orthorhombic ZnSiN2 (Pna21) by r²SCAN → shear elastic modulus 127 GPa, Young's modulus (Y) 318 GPa
orthorhombic Cu2HgSiTe4 (Pmn2_1, No. 31) by r²SCAN → BTE-calculated LTC along the a axis at 300 K using r2SCAN 2.46 W/(m·K), lattice contribution to the thermal conductivity along b at 300 K (Boltzmann transport, r2SCAN meta-GGA) 1.77 W/(m·K), lattice thermal conductivity along the c axis at 300 K (BTE, r2SCAN) 2.27 W/(m·K), Λ50 at 300 K (phonon BTE, r2SCAN) 139.2 nm, Tr(κL)/3 of the isotopically pure material at 300 K (BTE, r2SCAN functional) 2.20 W/(m·K), proportion of heat-carrying phonon scattering due to four-phonon interactions in an r2SCAN BTE calculation at 300 K 17.4 %
cubic ScNb(310) surface (Pm-3m, No. 221) by r²SCAN (remark: perhaps lowered by a distortion) → surface energy 1.58 J/m^2
tetragonal MgPtTeO6(110) surface (P4_2nm, No. 102) by r²SCAN → surface energy 1.41 J/m^2